Compound, Symmetry, System, Method, V/N [Å3/atom]
AuCu2Sn3, "Cm, No. 8", ε_biax = +1.5% in the (001) plane, DFT (PBE), 21.2